| formula | case | theory | remark | equilibrium defect charge at EF − EV = 0, referenced to the 4H-SiC valence band [e] | stable charge q for a Fermi energy at the 4H-SiC conduction-band edge [e] |
|---|---|---|---|---|---|
| C₃≡Si• centre near the nitrided SiO2/4H-SiC interfaces on the polar faces | 0.7 Å into the 4H-SiC from interface 1, the Si face, (0001), of 4H-SiC against nitrided SiO2 | HSE06 | one site in one model; shallow levels aren't counted | 1 | -1 |